r2SCAN+rVV10//rev-vdW-DF2 predicts that CH3C(CH)(CH3)NH2 on the (0001) surface of ruthenium (remark: the same calculation in rev-vdW-DF2 missed its lab check) has an energy of formation from CH4(g), NH3(g) and H2(g) of 1.95 eV.